Computed values

PBEsol predicts that CsRbBa2AsSb [P4mm] has a mean atomic volume of 46.4 Å³ per atom.
PET-MAD-S 1.6 (machine-learned potential) gives CuPAs2 [I-42d] a mean atomic volume of 19.9 Å³ per atom.
MS-B86bl predicts that W2Mo2NbCrC6 [Cm] has a mean atomic volume of 10.3 Å³ per atom.
r2SCAN gives Mg4TiPt5 [P4/mmm] a mean atomic volume of 15.5 Å³ per atom.
r2SCAN gives ScNi4As2 [P4_2/mnm] a mean atomic volume of 13.2 Å³ per atom.
r2SCAN predicts that Ba2SeH2 [I4/mmm] has a mean atomic volume of 24.3 Å³ per atom.
SevenNet-0 (machine-learned potential) gives Sr5Bi2O2 [P4/mmm] a mean atomic volume of 29.7 Å³ per atom.
r2SCAN gives Sr2Pb4Te3Se3 [C2/m] a mean atomic volume of 33.0 Å³ per atom.